crystal	space group	case	experiment	functional	remark	result
Zn$_2$Mn$_3$O$_8$	P6$_3$mc	-	-	DFT (r2SCAN)	-	formation energy -1.91 eV/atom
Ti3Ag2	I4/mmm	-	-	DFT (r2SCAN)	-	shear modulus 39 GPa; Young's modulus 105 GPa
monoclinic Y$_4$Al$_2$O$_9$	-	Ca$_\text{Y}$	-	r²SCAN, against HSE06's band edges	-	defect's deepest level, from the nearer band edge 1.34 eV; defect's acceptor level, above the valence-band top 1.34 eV; defect's classical barrier to capture 1.98 eV; peak energy of the acceptor's emission 3.31 eV
YSb$_3$Te$_6$	R$\bar{3}$m	-	-	r²SCAN+rVV10	-	formation energy -0.50 eV/atom
Zr2Ta3Ge4	Pnma	(021) surface	-	DFT (r2SCAN)	-	work function 4.23 eV
B$_4$C(021) slab	Cm	-	-	DFT (r2SCAN)	may be polar	surface energy 3.40 J/m2
ScMg$_2$Ni(001) slab	I4/mmm	-	-	the study of adsorption in BEEF-vdW (on RPBE's structures)	-	spread of the adsorption energy of H over BEEF-vdW's ensemble 0.19 eV; spread of the adsorption energy of S over BEEF-vdW's ensemble 0.22 eV; spread of the adsorption energy of H less that of S over BEEF-vdW's ensemble 0.14 eV
Zr$_3$Bi$_2$Te	Cmcm	-	-	DFT (r2SCAN)	-	magnetic moment 0.00 μB/atom
NdHfSbO6	P312	-	-	DFT (r2SCAN)	4f moments left out	magnetic moment 0.00 μB/atom
hcp Hf	P63/mmc	(0001) surface	-	the study of adsorption in HSE06+D4 (starting from r²SCAN's structures)	-	adsorption energy of O by HSE06+D4 -3.62 eV; adsorption energy of S by HSE06+D4 -3.73 eV; adsorption energy of O less that of S by HSE06+D4 0.113 eV
cubic GaP	-	-	electronic permittivity = 9 (cubic)	DFT (r2SCAN)	-	electronic permittivity by r2SCAN 9.37
MgMnTe$_2$	P$\bar{4}$m2	-	-	r²SCAN+U	-	magnetic moment 0.00 μB/atom